First-principles data

| compound | symmetry | case | method | result | experiment |
|---|---|---|---|---|---|
| MnCu14Al | P4/mmm | - | SevenNet-l3i5 (machine-learned potential) | average volume per atom 12.2 Å^3/atom | - |
| Al5Ir3Co3Ge | #35 | - | r²SCAN | magnetic moment per atom 0.17 Bohr magnetons per atom | - |
| HfCa6S8 | #225 | +3% axial strain in the [111] direction | SOGGA11-X | calculated min. direct gap 5.065 eV | - |
| Ti4C3 | R-3m | - | r²SCAN | electronic density of states near the Fermi level (within about 0.2 eV) 0.427 states/eV per atom; Hill-averaged shear modulus G_H 85.92 GPa; polycrystalline Young's modulus (Hill) 223.0 GPa; second-order elastic constant C11 432.5 GPa; second-order elastic constant C12 93.04 GPa; second-order elastic constant C13 66.09 GPa | - |
| Al2IrCo | #139 | - | PET-OMat-S (machine-learned potential) | average volume per atom 12.8 Å^3/atom | - |
| ordered AlP0.5As0.5 | #122 | - | PBEsol+D3(BJ) | calculated E_gap 1.42 eV | - |
| TiV2Ag2Se6 | #162 | - | PBEsol+DMFT | long-time d-shell moment in the paramagnet (maximum over sites) 1.953 μB; largest instantaneous d-electron local moment 2.456 μB; effective mass enhancement 3.635 | - |
| N | #2 | -1.5% axial strain in the [010] direction | MACE-MPA-0+D3(BJ) (machine-learned potential) | average volume per atom 23.5 Å^3/atom | - |
| RuZrSi | #189 | +4.5% axial strain in the [11-20] direction | WC | calculated E_gap 0.00 eV | unstrained RuZrSi (Fe2P type, P-62m): band gap = 0 eV (a metal, no gap) |
| Cr8Co | I4/mmm | - | GGA-PBEsol | average volume per atom 11.1 Å^3/atom | - |
| MnGaCu2Se4 | #121 | - | MACE-MPA-0 (machine-learned potential) | average volume per atom 22.7 Å^3/atom | - |
| Ir12PtNi | #2 | cell parameters taken from NiPtCu12 | r²SCAN | calculated E_gap 0.00 eV | - |
| Zn2SnSiBi4 | I-4 | - | GGA-PBEsol | calculated E_gap 0.00 eV | - |
| Os2YGeP | #107 | - | LDA | electronic density of states near the Fermi level (within about 0.2 eV) 0.369 states/eV per atom | - |
| Al2Cu4NiTi | #47 | (010) in-plane biaxial strain of +2% | GGA-PBEsol | electronic density of states near the Fermi level (within about 0.2 eV) 0.593 states/eV per atom; elastic strain energy 6.590 meV atom⁻¹; average in-plane stress (tensile positive) 4.166 GPa | - |
| HfRu6Sn | P4/mmm | - | r²SCAN | electronic density of states near the Fermi level (within about 0.2 eV) 1.293 states/eV per atom | - |